SnZnRuCo (space group F4̄3m); DFT-r2SCAN; reflectivity for light of wavelength 450 nm: 41 %; reflectivity for light of wavelength 550 nm: 54 %; reflectivity for light of wavelength 633 nm: 57 %; reflectivity for light of wavelength 650 nm: 57 %
HfSc₂C₂ (space group R3̄m); DFT-r2SCAN; reflectivity for light of wavelength 450 nm: 41 %; reflectivity for light of wavelength 550 nm: 35 %; reflectivity for light of wavelength 633 nm: 36 %; reflectivity for light of wavelength 650 nm: 36 %